DFT results

Crystal; Space group; Functional; Remark; Alloy formation enthalpy from the Fm-3m parent compounds SnP and LaP [meV per atom]
LaSn3P4; Pm-3m; r²SCAN; doubtful: the cell and its end members may not have kept one structure; 116.6
La3SnP4; Pm-3m; SCAN; doubtful: the cell and its end members may not have kept one structure; 104.0